DFT results

[SevenNet-l3i5 (machine-learned potential)] HfNiPtPd [#47]: formation enthalpy = -0.83 eV atom⁻¹
[r²SCAN+rVV10] MoPt2S6 [#12]: frequency of the lowest Γ-point optical mode (negative values denote imaginary frequencies) = 59.64 cm^-1
[PET-OMAD-S (machine-learned potential)] Sc2LiGa [I4/mmm]: highest Γ-point phonon frequency of the simulation cell = 358.2 cm^-1
[PET-OMat-S (machine-learned potential)] Na2LiMoF6 [#225]: atomic volume = 13.4 A^3/atom
[r2SCAN meta-GGA] RbCu3SSe [P3m1]: formation enthalpy = -0.56 eV atom⁻¹
[GGA-PBEsol] Ag4SiGeS6 [#8]: DOS within ~0.4 eV of E_F = 0.114 states/eV per atom
[r²SCANh+SOC] SnWS4 [#160]: calculated minimum direct band gap = 1.292 eV
[GGA-PBEsol] ZnScAlSe3Te [#1]: hole effective mass (harmonic mean over directions) = 0.911 m0, Voigt–Reuss–Hill shear modulus = 12.56 GPa, Hill-averaged Young's modulus = 33.27 GPa, VRH Poisson's ratio = 0.325, v_L (polycrystal) = 3.295 km/s
[r2SCAN meta-GGA] CdLaY [#63]: formation enthalpy = -0.25 eV atom⁻¹
[r2SCAN meta-GGA] HfTiNS [R3m]: theoretical density = 8.526 g/cm³, mean NN distance = 2.268 Å, a = 3.241 Å, cell length c = 17.50 Å, avg. NN distance at the N site (6 neighbors) = 2.202 Å
[r²SCAN+D3(BJ)-ATM] ZnSc2GeO6 [P-3m1]: formation enthalpy = -2.41 eV atom⁻¹
[TASK] Pb2SnS2Te [P-3m1] (remark: doubtful): hole effective mass (harmonic mean over directions) = 0.127 m0